## zinc hafnium tin oxide (Zn2HfSnO6) [R3, #146], (1,1) superlattice
SevenNet-0+D3(BJ) (machine-learned potential) results
shear modulus (Hill average): 69.77 GPa
Young's modulus (Hill average): 185.4 GPa
highest zone-centre vibration of the computed cell: 700.2 cm⁻¹
Poisson's ratio (Hill average): 0.329
longitudinal speed of sound in a polycrystal: 6.036 km/s
transverse speed of sound in a polycrystal: 3.049 km/s

## Mn-Fe-Ir-Co compound MnFeIr4Co2 [Pmmm, #47], (1,1) superlattice
GGA-PBEsol results
formation energy: -0.07 eV/atom

## Rb2ZrI3Br3 [R-3m, #166], (2,2) superlattice
PET-OMat-S (machine-learned potential) results
formation energy: -1.56 eV/atom

## KNaNbCl2Br4 [Cm, #8], (1,1) superlattice
r²SCAN results
density: 3.414 g/cm³
mean distance to the nearest neighbour: 2.617 Å
lattice constant a: 12.15 Å
lattice constant b: 7.431 Å
lattice constant c: 7.256 Å
β of the conventional cell: 125.9 °